Within HSE06 on r²SCAN geometries, an In atom (bonded to 6 O at 2.17 to 2.45 Å) in a-InGaZnO4 obtained at a quenching rate of 3 K ps⁻¹ (quenched, defect-free, sample ID 8) (remark: such values missed their lab check, which had only other elements; a learned potential made the glass) is found to have a quadrupole coupling constant C_Q of ¹¹⁵In of -136 MHz.